Simulation summary

[GGA-PBE] Ca3Bi (P63/mmc, hexagonal): heat of formation = -0.45 eV per atom
[r²SCAN] Zr2MnFe3 (Pmna): heat of formation = -0.18 eV per atom
[GGA-PBE] Rh2TiSi (Pnma, orthorhombic): heat of formation = -0.84 eV per atom
[r²SCAN] Li3BAs2Se8 (I-4, tetragonal): heat of formation = -0.37 eV per atom
[a fit to the RPA's screening (on r2SCAN's bands)] defect stannite ZnIn2Se4 (I-42m, tetragonal): range-separation parameter = 1.19 Å⁻¹
[r2SCAN+rVV10] SrZnO2 (Pnma): modulus of elasticity in shear = 55 GPa, modulus of elasticity in tension = 141 GPa
[GGA-PBE] K4Cr3F12 (P4/mmm, tetragonal): density ρ = 3.19 g cm⁻³, formation energy ΔEcp relative to the most competing phases = 39 meV/atom, cohesive energy (E_coh) = 4.26 eV per atom, electronic density of states at the Fermi level N(EF) = 0.09 per eV per atom
[r²SCAN] LiGdGa (P-62m, hexagonal): modulus of elasticity in shear = 18.9 GPa, modulus of elasticity in tension = 50 GPa
[r²SCAN] Ba(N3)Cl (P21/m, monoclinic): V/N = 19.4 Å³/atom
[r²SCAN] TmPd6Cu (Fm-3m, cubic) (remark: 4f levels left out): computed energy band gap = 0.00 eV
[r2SCAN+rVV10] dwornikite (NiSO4·H2O): density ρ = 3.43 g cm⁻³, formation energy ΔEcp relative to the most competing phases = -42 meV/atom, cohesive energy (E_coh) = 4.36 eV per atom [experiment: density = 3.357 g/cm³ (monoclinic, 293 K, X-ray density, powder X-ray diffraction)]
[r²SCAN] BaZn4Al4 (F-43m, cubic): V/N = 19.9 Å³/atom
[r2SCAN+rVV10] ordered Ba0.5Sr0.5O (R-3m, rhombohedral): magnetic moment per atom = 0.00 μB per atom
[r²SCAN] ordered Ni2Sn0.5Ge0.5 (Pmn21, orthorhombic): magnetic moment per atom = 0.00 μB per atom
[r²SCAN] MoFeGa6 (P41212, tetragonal): density ρ = 6.67 g cm⁻³, formation energy ΔEcp relative to the most competing phases = 99 meV/atom, cohesive energy (E_coh) = 3.47 eV per atom
[r2SCAN+rVV10] PbSn4Te5 (I4/mmm, tetragonal): heat of formation = -0.32 eV per atom
[GGA-PBE] Na3Cr4O8 (R-3m, rhombohedral): density ρ = 4.22 g cm⁻³, formation energy ΔEcp relative to the most competing phases = 68 meV/atom, cohesive energy (E_coh) = 4.84 eV per atom
[r²SCAN] Ba2CuO2(CO3) (P-421m, tetragonal): heat of formation = -2.17 eV per atom
[HSE] BiSb (Cmc21, orthorhombic): computed energy band gap = 0.00 eV
[GGA-PBE] NaInS2 (R-3m): computed direct band gap = 2.00 eV
[GGA-PBE] HoAu3 (C2/m): heat of formation = -0.72 eV per atom
[r²SCAN] Mn7As8 (P-3m1): heat of formation = -0.39 eV per atom
[HSE] Ca2RuH6 (Fm-3m, cubic): computed direct band gap = 3.91 eV
[r²SCAN] WC-type CrC: density ρ = 6.49 g cm⁻³, cohesive energy (E_coh) = 5.47 eV per atom, electronic density of states at the Fermi level N(EF) = 0.30 per eV per atom